Computed values

When Ba4BiAs3O10 (P1) is calculated with SevenNet-0+D3(BJ) (machine-learned potential), the incompressibility is 39 GPa.